Computed values

In$_3$Ga$_4$P$_6$As (Cm) by HSE06 -> electron effective mass m* 0.10 mₑ
SrMoS$_4$ (I4$_1$/amd), +3% (001) biaxial strain by TASK -> electron effective mass m* 0.81 mₑ
Pb4SnSe3Te2 (I4mm) by TASK -> electron effective mass m* 0.28 mₑ
Ba$_2$LaTaO$_6$ (R$\bar{3}$), -0.75% strain applied along the [1$\bar{1}$00] axis by r²SCAN (remark: doubtful) -> electron effective mass m* 0.76 mₑ
calcium indate (Fd$\bar{3}$m) by PBEsol -> electron effective mass m* 0.30 mₑ
SrSnOSe2 (P212121) by HSE06 -> electron effective mass m* 0.28 mₑ
Ga$_3$Al$_2$P$_4$As (R3m), biaxially strained by +1.5% in the (0001) plane, cell otherwise fixed by TPSS (remark: doubtful) -> electron effective mass m* 0.16 mₑ
Al$_7$P$_4$Sb$_3$ (R3), -2% (11$\bar{2}$0) biaxial strain by HSE06 -> electron effective mass m* 0.31 mₑ
Li$_3$AuS$_2$ (R32) by PBEsol -> electron effective mass m* 0.62 mₑ
KLiZn$_3$O$_4$ (Cm), +0.5% (001) biaxial strain by SG4 -> electron effective mass m* 0.28 mₑ
BeZn4S3Se2 (I-4m2) by PBEsol -> electron effective mass m* 0.17 mₑ
MgBeZn2Se4 (I-42m) by BEEF-vdW -> electron effective mass m* 0.15 mₑ